DFT results

- Ge: HSE06 calculated least direct gap 0.88 eV
- hexagonal NaSiBO4 [P63, no. 173]: r2SCAN calculated least direct gap 6.27 eV
- triclinic RbVO2(IO3)2 [P-1, no. 2]: r2SCAN calculated least direct gap 3.12 eV
- tetragonal KLaF4 [P4/mmm, no. 123]: HSE06 calculated least direct gap 9.37 eV
- monoclinic CoRhO2(OH)2 [Cm, no. 8]: HSE06 calculated least direct gap 1.90 eV
- rhombohedral Sc2O3 [R-3c, no. 167]: HSE06 calculated least direct gap 6.18 eV [experiment: Sc2O3 (bixbyite, Ia-3): band gap 6.3 eV]
- monoclinic Ca2BiF [P21/c, no. 14]: HSE06 calculated least direct gap 1.56 eV
- rhombohedral Ag2BrCl [R-3m, no. 166]: HSE06 calculated least direct gap 2.13 eV
- tetragonal Ag4O(SeO4) [I-4, no. 82]: HSE06 calculated least direct gap 0.90 eV
- trigonal RbTa(AsO4)2 [P-3, no. 147]: r2SCAN calculated least direct gap 4.14 eV
- rhombohedral Cs3InI4 [R3m, no. 160]: HSE06 calculated least direct gap 3.55 eV
- Na7Dy3Cl16 [P-1]: r2SCAN+rVV10 (remark: 4f levels left out) calculated least direct gap 5.51 eV
- Al2TeS2 [Cc]: HSE06 calculated least direct gap 2.26 eV
- monoclinic NaBiO3 [C2/m, no. 12]: HSE06 calculated least direct gap 2.66 eV
- orthorhombic Si2(CN2)N2 [Aea2, no. 41]: HSE06 calculated least direct gap 5.83 eV
- PbFCl-type CaHCl [P4/nmm, no. 129]: HSE06 calculated least direct gap 4.97 eV
- trigonal La2O2Se [P-3m1, no. 164]: HSE06 calculated least direct gap 3.62 eV
- vacancy-ordered double perovskite Rb2SnBr6: HSE06 calculated least direct gap 2.23 eV
- tetragonal LuSF [I4/m, no. 87]: r2SCAN calculated least direct gap 3.51 eV
- Sn2TeO7 [P-1]: HSE06 calculated least direct gap 2.48 eV
- orthorhombic YScAl2O6 [Pmc21, no. 26]: r2SCAN calculated least direct gap 5.11 eV
- Ce(TeO3)2 [P21/c]: HSE06 calculated least direct gap 2.73 eV
- orthorhombic InAl3O6 [Pna21, no. 33]: HSE06 calculated least direct gap 5.18 eV
- trigonal Sc2CBr2 [P3m1, no. 156]: HSE06 calculated least direct gap 1.96 eV
- Ni2In-type CaH2 [P63/mmc, no. 194]: HSE06 calculated least direct gap 3.44 eV
- monoclinic NaTl2PO4 [P21/m, no. 11]: HSE06 calculated least direct gap 4.19 eV
- SrSm2S2F4 [I4/mmm]: r2SCAN (remark: 4f levels left out) calculated least direct gap 2.11 eV
- rhombohedral B2AsP [R3m, no. 160]: HSE06 calculated least direct gap 3.76 eV
- monoclinic InAl3N4 [Pm, no. 6]: HSE06 calculated least direct gap 3.36 eV
- Ca2CdBr6 [R-3]: HSE06 calculated least direct gap 4.61 eV
- monoclinic BiMgAsTe4 [P21/m, no. 11]: r2SCAN+rVV10 calculated least direct gap 0.78 eV
- trigonal Ce2PON [P3m1, no. 156]: HSE06 calculated least direct gap 1.42 eV